Calculated properties

At the GLLB-SC level, SnPbGe4S2Te4 (Cm) (biaxially strained by +3% in the (001) plane) shows a theoretical band gap of 0.70 eV.
At the PET-OMAD-S+D3(BJ) (machine-learned potential) level, K4Cu4SeS3 (Imm2) shows an atomic volume of 20.3 A^3/atom.
According to PBEsol, infinite-layer SrCuO2 has an electronic DOS in a window of about ±0.2 eV centered on the Fermi energy of 0.178 states/eV per atom, a Fermi velocity averaged over the Fermi surface of 6.756 10⁵ m/s, a Drude plasma energy ħω_p averaged over directions of 4.131 eV, a ħω_p,ab of 5.051 eV, an intraband plasma frequency ω_p (E ∥ c) of 0.413 eV and a ρ_0λ averaged over transport directions of 20.12 10⁻¹⁶ Ω m².
According to PBEsol, defect chalcopyrite CdGa2Te4 has a theoretical band gap of 1.13 eV.